| Compound | Symmetry | Case | Method | Result |
|---|---|---|---|---|
| Lu$_{6}$Ge$_{4}$O$_{17}$ | P2/c | - | r2SCAN | density ρ 7.31 g/cm3; energy above the lowest-energy combination of other phases 14 meV per atom; cohesive energy 6.34 eV per atom |
| U$_{2}$Co$_{3}$Si | P6$_{3}$/mmc | treated as non-magnetic | r2SCAN | density ρ 13.62 g/cm3; cohesive energy 5.31 eV per atom; DOS at the Fermi level 1.552 per eV per atom |
| Nb$_{2}$Ga$_{5}$ | P4/mbm | - | r2SCAN | density ρ 7.45 g/cm3; energy above the lowest-energy combination of other phases 51 meV per atom; cohesive energy 4.18 eV per atom; DOS at the Fermi level 0.36 per eV per atom |
| Sr15RhGe16O48 | Fmm2 | - | r2SCANh | density ρ 6.40 g/cm3; energy above the lowest-energy combination of other phases 113 meV per atom |
| Ni21Sb2P6 | Fm-3m | - | r2SCAN | density ρ 8.25 g/cm3; energy above the lowest-energy combination of other phases 20 meV per atom; cohesive energy 4.62 eV per atom; DOS at the Fermi level 0.52 per eV per atom |